Computed values

Crystal; Space group; Case; Method; Cleaving energy [J m-2]
Sb2Te3; R-3m; sheet, 2 layers; MACE-MPA-0+D3(BJ) (machine-learned potential); 0.51